Simulation summary

According to r²SCAN, 4H-SiC [P63mc] (started as P63mc) (remark: doubtful: it includes the strain energy of another functional's geometry) has a ΔHf of -0.36 eV atom⁻¹. Experiment gives it a formation enthalpy of -0.345 eV/atom (4H).